DFT results

compound	system	theory	remark	Franck–Condon (vertical) transition level from charge +1 to +2, above Ev of a-In₃GaZn₂O₈ [eV]	lattice relaxation energy following the vertical +1 → +2 transition [eV]	offset ΔQ of the potential energy minima in the configuration coordinate diagram, +2/+1 [amu^½ Å]
N_O near the a-HfO₂/a-In₃GaZn₂O₈ interface	2.6 Å from interface 1 in a-In₃GaZn₂O₈, coordinated by 3 In and 1 Zn	HSE06	one site in one model; a metastable level; the glass itself may hold the carrier; includes a wider rearrangement of the stack; this method missed its lab check; includes rebonding	-0.02	1.56	13.3